First-principles data

Formula, Space group, Case, Theory, Remark, Result
a-InGaO (In:Ga = 2:1), -, "O atom (bonded to 2 In and 2 Ga; 3.95 Å from the defect) at interstitial H (charge +1; as a hydroxyl; nearest metals In at 2.5 Å, In at 2.7 Å, In at 2.7 Å, In at 2.8 Å and In at 2.9 Å)", DFT (r2SCAN), "not checked against measurements; a learned potential made the glass; without the cell's charged background, about 0.2 eV higher per unit of positive charge; with the core hole its sign may differ", initial-state ΔBE(O 1s) vs. the O mean in the defect-free film 0.63 eV; initial-state O 1s core-level binding energy shift relative to the same atom in the defect-free structure 0.17 eV
hydroxylated bixbyite In₂O₃(111) surface with 3.4 bridging OH groups per nm², -, "Sn atom (in C4H13N2OSn; bonded to O and 2 N, and to 2 O of the surface) of the adsorbed product of the step O-Sn(NMe2)3* + H2O → O-Sn(NMe2)2(OH)* + HNMe2 (earlier: Sn(NMe2)4 binds at O-H and loses NMe2 as HNMe2), coverage 0.56 per nm²", PBEsol ΔSCF on r2SCAN+rVV10 geometries, "its lab check passed, but had no case like this; its calibration, in a metal, may not carry over; the product may have lower forms", "Sn 3d5/2 BE (vs. E_vac of the adsorbate-free surface, one-point calibration to experiment) 490.25 eV"
free-standing (100) slab of nonpolar orthorhombic (Pbcn) Hf₀.₅Zr₀.₅O₂ with 6 cation layers, -, "indexed on a 4.9 × 5.7 × 5.2 Å cell, Hf and Zr in alternate planes, with 1 × (O replaced by 2 F) on each face per 30 Å² cell", one-shot HSE06 on r2SCAN+rVV10 orbitals and geometries, not checked against measurements, "E_surf (mean of both faces, relative to the crystal and free HF and H2O at 0 K) 0.4 J/m^2; E_form referenced to monoclinic P21/c bulk and free molecular HF and H₂O at 0 K 209.0 meV per cation; polymorph energy of the bulk from which the slab was cut, measured from the monoclinic (P21/c) bulk 82.2 meV per cation"
"chlorine-modified germanium (100) (starting surface: clean, p(2×2) asymmetric dimers, amount added: 3.1 atoms/nm²)", -, "recoil ejection of GeCl from the surface, kick along the outward normal to the group GeCl as a whole, which has 3 Ge-Ge bonds to the surface and whose Ge lies 2.03 Å below the highest atom, 1.28 nm² cell at 0 K", r2SCAN+rVV10 on r2SCAN geometries, the same calculation in r2SCAN missed its lab check on differences between elements' cohesive energies, single-point removal energy of neutral GeCl with no geometry optimization 4.94 eV
Zn adatom on Cu(100), -, -, transition-state theory on PBEsol with r2SCAN+rVV10's prefactor, the same calculation in r2SCAN+rVV10 missed its lab check on barriers, per-path rate constant for hopping in the lowest-barrier direction at 25 °C 1.2e+06 s⁻¹; per-path rate constant for hopping in the lowest-barrier direction at 100 °C 2.4e+07 s⁻¹; per-path rate constant for hopping in the lowest-barrier direction at 250 °C 7.5e+08 s⁻¹; per-path rate constant for hopping in the lowest-barrier direction at 400 °C 5e+09 s⁻¹
NbSi₂, P6₂22, "vacancy-mediated migration of tungsten, on Nb's site, paired with a vacancy of Nb", DFT (r2SCAN), -, net Bader charge of the W atom in the transition state 0.07 e; m_W at the TS 0 μB; saddle-point relaxation volume 0.7 Å3; shortest W–Si separation in the transition-state geometry 2.36 Å
zinc-blende GaSb, F-43m, "gallium antisite on the antimony site (Ga_Sb), net spin 0 μB at charge 0 and 1 μB at charge -1", hybrid DFT (HSE06), the spin is unsure; depends on the cell's size; such values missed their lab check, 0 K emission peak width (FWHM) for capture of a CBM electron by the 0 charge state 0.05 eV; FWHM at 0 K of the luminescence from hole capture by a centre of charge -1 0.05 eV
anatase TiO2 with 1 Mg for Ti and 1 W for Ti in 16 formula units, -, "lowest arrangement found, stress-free, space group Pmm2, the ideal anatase cell's axes a ≤ b, single domain at 0 K and fixed strain", DFT-PBEsol, the same calculation in r2SCAN+rVV10 missed its lab check, effective k value along a over ±1 MV/cm 70.8; induced dipole moment per unit volume along a at 1 MV/cm 6.18 μC/cm2; stored energy density at 1 MV/cm along a 2.96 J/cm³
reaction Zr(C₂H₅)I₃* → Zr(C₂H₄)I₃* + H* on Al-terminated D023-ZrAl₃(110), -, -, RPBE//rev-vdW-DF2, "the barrier may be too low, as DFT didn't follow the whole path", energy barrier for the surface reaction from the adsorbed initial state 0.62 eV
CH₂CHC_ads on platinum (111), -, -, r2SCAN+rVV10//rev-vdW-DF2, the same calculation in rev-vdW-DF2 missed its lab check, formation energy with CH₄(g) and H₂(g) as reference states 2.64 eV
"aluminum-doped monoclinic ZrO₂ (P21/c) with a dopant cation fraction of 12.5%, compensating oxygen vacancies at a site fraction of 3.12% and the dopants filling neighboring cation planes one by one along the polar phase's c direction", -, "stress-free, Zr28Al4O62 cell", DFT (r2SCAN), not checked against measurements; the monoclinic phase is strongly distorted, ε_∞ (mean) 4.58
pristine cobalt (0001) substrate, -, "C atom (bonded to 3 H and Pt; one of 3 alike) of intact adsorbed Pt(MeCp)Me3, coverage 1.19 per nm²", PBEsol ΔSCF on r2SCAN+rVV10 geometries, "its lab check passed, but had no case like this; at best metastable, as a reacted form is lower; the hole is probably overscreened in this small cell; a charge-transfer final state, so the main line may lie higher", "binding energy of the C 1s photoemission line (zero at the Fermi level, calibrated using one measured line) 284.27 eV"